Crystal & Functional & Shortest distance across [Å] & Interface dipole [eV] \\
\hline
Pm-3n W(111) on P-3m1 BaMg2Sb2(0001) & r2SCAN+rVV10 & 2.70 & 1.37 \\